Computed values

Mg2Tl (Pnma) by r2SCAN → planar-surface α_s 21 %, localised surface plasmon Q factor (−ε_1/ε_2) for 250 nm light 3.81, R at 250 nm 83 %, T_vis (daylight, 10 nm thick film) 14 %, polarization-dependent reflectance difference (250 nm) 3 points
Li2Pt (P6/mmm) by r2SCAN → planar-surface α_s 43 %, localised surface plasmon Q factor (−ε_1/ε_2) for 800 nm light 0.28, R at 800 nm 51 %, T_vis (daylight, 10 nm thick film) 29 %, polarization-dependent reflectance difference (800 nm) 45 points, second-largest principal plasma energy ħω_p as a fraction of the largest 0.45
CaPt2B (P6_222) by r2SCAN → planar-surface α_s 44 %, localised surface plasmon Q factor (−ε_1/ε_2) for 800 nm light 0.00, R at 800 nm 57 %, T_vis (daylight, 10 nm thick film) 25 %, polarization-dependent reflectance difference (800 nm) 4 points
L21 Pd2TiIn by r2SCAN → planar-surface α_s 46 %, localised surface plasmon Q factor (−ε_1/ε_2) for 633 nm light 0.00, R at 633 nm 45 %, T_vis (daylight, 10 nm thick film) 25 %, polarization-dependent reflectance difference (633 nm) 0 points, second-largest principal plasma energy ħω_p as a fraction of the largest 1
KIn2Sn2 (I4/mmm) by r2SCAN → planar-surface α_s 43 %, localised surface plasmon Q factor (−ε_1/ε_2) for 555 nm light 0.18, R at 555 nm 63 %, T_vis (daylight, 10 nm thick film) 18 %, polarization-dependent reflectance difference (555 nm) 10 points, second-largest principal plasma energy ħω_p as a fraction of the largest 1
W2NiB2 (Immm) by r2SCAN → planar-surface α_s 43 %, localised surface plasmon Q factor (−ε_1/ε_2) for 633 nm light 0.00, R at 633 nm 52 %, polarization-dependent reflectance difference (633 nm) 3 points, second-largest principal plasma energy ħω_p as a fraction of the largest 0.96
ZrNiAl (P-62m) by r2SCAN → planar-surface α_s 42 %, localised surface plasmon Q factor (−ε_1/ε_2) for 532 nm light 0.07, R at 532 nm 59 %, T_vis (daylight, 10 nm thick film) 17 %
Sc2MgGa2 (P4/mbm) by r2SCAN → planar-surface α_s 42 %, localised surface plasmon Q factor (−ε_1/ε_2) for 250 nm light 0.05, R at 250 nm 45 %, T_vis (daylight, 10 nm thick film) 34 %, polarization-dependent reflectance difference (250 nm) 1 points
Ti2Pd3 (Cmcm) by r2SCAN → planar-surface α_s 47 %, localised surface plasmon Q factor (−ε_1/ε_2) for 633 nm light 0.00, R at 633 nm 46 %, T_vis (daylight, 10 nm thick film) 23 %, polarization-dependent reflectance difference (633 nm) 9 points, second-largest principal plasma energy ħω_p as a fraction of the largest 0.95
ThSb2 (P4/nmm) by r2SCAN → planar-surface α_s 49 %, localised surface plasmon Q factor (−ε_1/ε_2) for 300 nm light 0.00, R at 300 nm 45 %, T_vis (daylight, 10 nm thick film) 28 %, polarization-dependent reflectance difference (300 nm) 1 points
Pt4CuAl7 (P-43m) by r2SCAN → planar-surface α_s 22 %, localised surface plasmon Q factor (−ε_1/ε_2) for 532 nm light 1.61, R at 532 nm 74 %, T_vis (daylight, 10 nm thick film) 39 %, polarization-dependent reflectance difference (532 nm) 0 points
SrCu2As2 (P4/nmm) by r2SCAN → planar-surface α_s 49 %, localised surface plasmon Q factor (−ε_1/ε_2) for 800 nm light 0.84, R at 800 nm 55 %, T_vis (daylight, 10 nm thick film) 56 %, polarization-dependent reflectance difference (800 nm) 52 points
PdGa (Pm-3m) by r2SCAN → planar-surface α_s 31 %, localised surface plasmon Q factor (−ε_1/ε_2) for 633 nm light 0.80, R at 633 nm 62 %, T_vis (daylight, 10 nm thick film) 41 %, polarization-dependent reflectance difference (633 nm) 0 points, mean imaginary relative permittivity ε″ due to interband transitions in the 800–2500 nm range 18.4
NbAg4S2 (P321) by r2SCAN+rVV10 → planar-surface α_s 45 %, localised surface plasmon Q factor (−ε_1/ε_2) for 633 nm light 0.19, R at 633 nm 49 %, T_vis (daylight, 10 nm thick film) 39 %, polarization-dependent reflectance difference (633 nm) 28 points, second-largest principal plasma energy ħω_p as a fraction of the largest 1
PdAg4Cd2In2 (Fmmm) by r2SCAN → planar-surface α_s 22 %, localised surface plasmon Q factor (−ε_1/ε_2) for 633 nm light 1.18, R at 633 nm 74 %, T_vis (daylight, 10 nm thick film) 31 %, polarization-dependent reflectance difference (633 nm) 11 points, mean imaginary relative permittivity ε″ due to interband transitions in the 800–2500 nm range 26.4
Ca3CuZr2N4 (R3m) by r2SCAN+rVV10 → planar-surface α_s 62 %, localised surface plasmon Q factor (−ε_1/ε_2) for 633 nm light 0.00, R at 633 nm 17 %
YTiGe (P4/nmm) by r2SCAN → planar-surface α_s 53 %, localised surface plasmon Q factor (−ε_1/ε_2) for 555 nm light 0.00, R at 555 nm 47 %, T_vis (daylight, 10 nm thick film) 26 %, polarization-dependent reflectance difference (555 nm) 5 points
Sc3RhC4 (Immm) by r2SCAN+rVV10 → planar-surface α_s 55 %, localised surface plasmon Q factor (−ε_1/ε_2) for 633 nm light 0.00, R at 633 nm 42 %, polarization-dependent reflectance difference (633 nm) 23 points
Ca3Ni4As4 (P-6m2) by r2SCAN → planar-surface α_s 45 %, localised surface plasmon Q factor (−ε_1/ε_2) for 633 nm light 0.72, R at 633 nm 55 %, T_vis (daylight, 10 nm thick film) 58 %, polarization-dependent reflectance difference (633 nm) 48 points, mean imaginary relative permittivity ε″ due to interband transitions in the 800–2500 nm range 15.1
LiMgCd (Cmcm) by r2SCAN → planar-surface α_s 31 %, localised surface plasmon Q factor (−ε_1/ε_2) for 350 nm light 1.86, R at 350 nm 77 %, T_vis (daylight, 10 nm thick film) 17 %, polarization-dependent reflectance difference (350 nm) 8 points
Mg2Cd (I41/amd) by r2SCAN → planar-surface α_s 12 %, localised surface plasmon Q factor (−ε_1/ε_2) for 300 nm light 4.49, R at 300 nm 87 %, T_vis (daylight, 10 nm thick film) 21 %
YPt2Cd (Fm-3m) by r2SCAN → planar-surface α_s 27 %, localised surface plasmon Q factor (−ε_1/ε_2) for 633 nm light 1.65, R at 633 nm 75 %, T_vis (daylight, 10 nm thick film) 51 %, polarization-dependent reflectance difference (633 nm) 0 points, second-largest principal plasma energy ħω_p as a fraction of the largest 1
Lu2MgRh (Fm-3m) by r2SCAN+rVV10 → planar-surface α_s 46 %, localised surface plasmon Q factor (−ε_1/ε_2) for 633 nm light 0.00, R at 633 nm 30 %, T_vis (daylight, 10 nm thick film) 46 %, polarization-dependent reflectance difference (633 nm) 0 points, mean imaginary relative permittivity ε″ due to interband transitions in the 800–2500 nm range 26.2
BaRhSn3 (I4mm) by r2SCAN → planar-surface α_s 41 %, localised surface plasmon Q factor (−ε_1/ε_2) for 633 nm light 0.00, R at 633 nm 48 %, T_vis (daylight, 10 nm thick film) 29 %, polarization-dependent reflectance difference (633 nm) 3 points, mean imaginary relative permittivity ε″ due to interband transitions in the 800–2500 nm range 40.0